First-principles data

| Crystal | Functional | Smallest bond length between C of the adsorbate and Ru of the surface [Å] | Smallest bond length between O of the adsorbate and Ru of the surface [Å] | Maximum C-C bond length within the adsorbate [Å] | Intra-adsorbate C–H bond length [Å] | Intra-adsorbate C–O bond length [Å] |
|---|---|---|---|---|---|---|
| cyclo[C(CHCH3)CHCH(O)CHCH]* on Ru(10-11) | rev-vdW-DF2 | 2.14 | 2.08 | 1.53 | 1.14 | 1.45 |